rev-vdW-DF2 run on PdTeSe (P3m1), +1% biaxial strain in the (11-20) plane finished: density of states within about 0.2 eV of the Fermi level = 0.486 states/eV per atom, energy relative to the unstrained cell = 1.239 meV/atom, mean in-plane stress, positive in tension = 0.864 GPa